First-principles data

Calculations on the reactant complex (RC) for the ligand-exchange reaction WH<sub>2</sub>Cl<sub>3</sub> + AlH<sub>3</sub> → WH<sub>3</sub>Cl<sub>2</sub> + AlH<sub>2</sub>Cl in the gas phase (spin doublet) with ωB97X-D3(BJ) yield a W-Al distance (additional bond between the two reactants) of 2.71 Å, a W-Al Mayer bond order (additional bond between the two reactants) of 0.48, a H-Al distance (additional bond between the two reactants) of 1.80 Å, a H-Al Mayer bond order (additional bond between the two reactants) of 0.33, a total Hirshfeld charge on the first reactant's atoms of -0.01 e and a net spin population on the first reactant's atoms of 0.97.